* monoclinic HfO2 in P21/c, point defect V_O, charge +1, spin 1/2, on the O site with 3 Hf at a mean 2.08 Å, about C1 symmetry, nucleus: Hf with 6 O at 2.03 to 2.22 Å, 3.44 Å from the atom with the most spin: r2SCAN on HSE06 geometries (remark: hardly checked against measurements for such a metal; the orbital term is left out, and may be large; the isotropic part lacks core polarization) isotropic component of the ¹⁷⁷Hf hyperfine tensor 60.7 MHz, ¹⁷⁷Hf anisotropic hyperfine parameter b (A∥ = a + 2b) 8.52 MHz